First-principles data

NaCdHBr2 in Pmmm, no. 47 by HSE06@PBE => calculated energy gap 2.53 eV